DFT results

Q: What does r2SCAN meta-GGA give for a neutral silicon monovacancy (site 4 of 7) in ordered Sn0.5Si3.5C (Cm) (30-atom supercell)?
A: The largest host-atom relaxation distance is 0.447 Å.

Task: estimate the r2SCAN meta-GGA result for a neutral nitrogen-on-chromium antisite in Z phase (NbCrN) (24-atom supercell).
Answer: largest host-atom relaxation distance 0.190 Å

Q: What does r2SCAN meta-GGA give for the neutral copper self-interstitial in CaY2Cu6 (P6/mmm) (27-atom supercell)?
A: The largest host-atom relaxation distance is 0.897 Å.

Task: estimate the r²SCAN+D3(BJ) result for the neutral silicon self-interstitial in SiP (P-3m1) (36-atom supercell).
Answer: largest host-atom relaxation distance 0.215 Å

Q: What does r2SCAN meta-GGA give for the neutral cadmium self-interstitial in K2CdSn (Cmcm) (32-atom supercell)?
A: The largest host-atom relaxation distance is 1.123 Å.

Task: estimate the r2SCAN meta-GGA result for the neutral tantalum self-interstitial in TaWMoP3 (Pmm2) (48-atom supercell).
Answer: largest host-atom relaxation distance 2.162 Å

Task: estimate the r2SCAN meta-GGA result for the neutral tellurium self-interstitial in Cd6Se5Te (Pmm2) (24-atom supercell).
Answer: largest host-atom relaxation distance 1.266 Å

Q: What does r2SCAN meta-GGA give for neutral hydrogen at an interstitial site in PbCd5S2Se4 (Cm) (36-atom supercell)?
A: The largest host-atom relaxation distance is 0.464 Å.

Q: What does DFT (PBEsol) give for a neutral Mn interstitial in RaMnN3 (Cmcm) (30-atom cell)?
A: The largest host-atom relaxation distance is 0.590 Å.

Task: estimate the r2SCAN meta-GGA result for neutral hydrogen at an interstitial site in WAl3 (C2/m) (32-atom supercell).
Answer: largest host-atom relaxation distance 0.117 Å

Q: What does r2SCAN meta-GGA give for neutral lithium at an interstitial site in ordered Sn0.5Ge0.25Si0.25 (P-6m2) (32-atom supercell)?
A: The largest host-atom relaxation distance is 0.066 Å.

Q: What does r2SCAN meta-GGA give for a neutral Se interstitial in K2B2Se7 (P-1) (44-atom cell)?
A: The largest host-atom relaxation distance is 0.322 Å.

Task: estimate the r2SCAN meta-GGA result for the neutral gold self-interstitial in Sr2Pd4AuGa3 (P-4m2) (30-atom supercell) (remark: doubtful: a label or description may not fit the structure that was computed).
Answer: largest host-atom relaxation distance 3.110 Å

Q: What does DFT (PBEsol) give for neutral carbon at an interstitial site in Hf3Co4Ge4 (Immm) (33-atom supercell)?
A: The largest host-atom relaxation distance is 0.451 Å.

Task: estimate the r2SCAN meta-GGA result for the neutral nitrogen self-interstitial in c-BN (54-atom supercell).
Answer: largest host-atom relaxation distance 0.619 Å

Q: What does r2SCAN meta-GGA give for the neutral carbon self-interstitial in Hf4BC3 (Pm-3m) (32-atom supercell)?
A: The largest host-atom relaxation distance is 2.250 Å.

Task: estimate the r2SCAN meta-GGA result for the neutral aluminum self-interstitial in LaCu4Al8 (Immm) (26-atom supercell) (remark: doubtful: a label or description may not fit the structure that was computed).
Answer: largest host-atom relaxation distance 2.507 Å

Task: estimate the DFT (PBEsol) result for a neutral O interstitial in PtBi2 (P-3m1) (27-atom cell).
Answer: largest host-atom relaxation distance 0.591 Å

Q: What does r2SCAN meta-GGA give for a neutral Na interstitial in RbNaPtF6 (P312) (27-atom cell)?
A: The largest host-atom relaxation distance is 0.256 Å.

Q: What does r2SCAN meta-GGA give for neutral carbon at an interstitial site in Ti2TaFe (P4/mmm) (32-atom supercell)?
A: The largest host-atom relaxation distance is 0.088 Å.

Task: estimate the r²SCAN+D3(BJ) result for a neutral phosphorus-on-antimony antisite in SbP (P-1) (36-atom supercell).
Answer: largest host-atom relaxation distance 0.406 Å

Q: What does r²SCAN+D3(BJ) give for the neutral tantalum self-interstitial in TaNb2MoS8 (Cm) (24-atom supercell) (remark: doubtful: the cells may differ in a second way, such as a distortion that only some of them made, so their differences needn't come from the stated change)?
A: The largest host-atom relaxation distance is 3.086 Å.

Task: estimate the DFT (PBEsol) result for a neutral Zn interstitial in Hg3Zn3S4Se2 (Cm) (36-atom cell) (remark: doubtful: a label or description may not fit the structure that was computed).
Answer: largest host-atom relaxation distance 2.705 Å

Q: What does r2SCAN meta-GGA give for a neutral C interstitial in Ru2Rh (P-3m1) (54-atom cell)?
A: The largest host-atom relaxation distance is 0.082 Å.